Compound; Symmetry; Method; Result
C3H5NTe2; P-1, triclinic; rVV10; "Voigt–Reuss–Hill shear modulus 4.62 GPa; Hill-averaged Young's modulus 12.23 GPa; Poisson's ratio (Voigt–Reuss–Hill average) 0.324"
VLaS4; I4_1/a, tetragonal; SevenNet-0 (machine-learned potential); "Voigt–Reuss–Hill shear modulus 13.96 GPa; Hill-averaged Young's modulus 38.12 GPa; stiffness matrix element C11 71.69 GPa; stiffness matrix element C12 41.29 GPa; stiffness matrix element C13 35.85 GPa; stiffness matrix element C33 58.83 GPa"
Al4NiCuRu2; P4mm, tetragonal; MACE-MPA-0 (machine-learned potential); "Voigt–Reuss–Hill shear modulus 90.64 GPa; Hill-averaged Young's modulus 229.9 GPa; stiffness matrix element C11 274.6 GPa; stiffness matrix element C12 109.3 GPa; stiffness matrix element C13 114.1 GPa; stiffness matrix element C33 264.1 GPa"
Mn7Ir; Fm-3m, cubic; MACE-MPA-0 (machine-learned potential); "Voigt–Reuss–Hill shear modulus 83.86 GPa; Hill-averaged Young's modulus 210.8 GPa; stiffness matrix element C11 207.7 GPa; stiffness matrix element C12 112.6 GPa; stiffness matrix element C44 122.6 GPa; Poisson's ratio (Voigt–Reuss–Hill average) 0.257"
GaRhW3V3; R3, rhombohedral; PET-OMat-S (machine-learned potential); "Voigt–Reuss–Hill shear modulus 100.1 GPa; Hill-averaged Young's modulus 261.7 GPa; stiffness matrix element C11 355.0 GPa; stiffness matrix element C12 155.4 GPa; stiffness matrix element C13 169.8 GPa; stiffness matrix element C33 332.5 GPa"
CuRu5W2; Amm2, orthorhombic; MACE-MPA-0 (machine-learned potential); "Voigt–Reuss–Hill shear modulus 116.0 GPa; Hill-averaged Young's modulus 310.9 GPa; Poisson's ratio (Voigt–Reuss–Hill average) 0.340; polycrystalline longitudinal sound velocity 5.905 km/s; aggregate shear-wave velocity V_S 2.908 km/s; Θ_D (elastic) 401.7 K"
Ni7Co2Mn3; Pmmm, orthorhombic; MEAM (force field); "Voigt–Reuss–Hill shear modulus 72.92 GPa; Hill-averaged Young's modulus 192.6 GPa; Poisson's ratio (Voigt–Reuss–Hill average) 0.321; polycrystalline longitudinal sound velocity 5.699 km/s; aggregate shear-wave velocity V_S 2.927 km/s; Θ_D (elastic) 435.2 K"
Hf4Fe3Rh; Pmmm; SevenNet-l3i5 (machine-learned potential); "Voigt–Reuss–Hill shear modulus 35.68 GPa; Hill-averaged Young's modulus 100.3 GPa; Poisson's ratio (Voigt–Reuss–Hill average) 0.406; polycrystalline longitudinal sound velocity 4.212 km/s; aggregate shear-wave velocity V_S 1.673 km/s; Θ_D (elastic) 223.8 K"